DFT results

* Tl2K2SeS (Pmc21), 1 + 1 superlattice: WC hole effective mass m$_{h}$* harmonically averaged over directions 1.468 m_e
* PtGeSe (P213): DFT-r2SCAN hole effective mass m$_{h}$* harmonically averaged over directions 0.280 m_e
* YSeF (C2/m): DFT-PBEsol hole effective mass m$_{h}$* harmonically averaged over directions 0.786 m_e
* ordered Mg$_{0.5}$Zn$_{0.5}$S (P3m1, No. 156), superlattice with a 2 + 2 repeat: DFT-r2SCAN hole effective mass m$_{h}$* harmonically averaged over directions 0.601 m_e, Voigt–Reuss–Hill shear modulus 26.03 GPa, modulus of elasticity (Hill average) 69.23 GPa, polycrystalline Poisson's ratio ν (Hill average) 0.330, aggregate compressional wave velocity V$_{P}$ 5.820 km/s, polycrystalline transverse sound velocity 2.934 km/s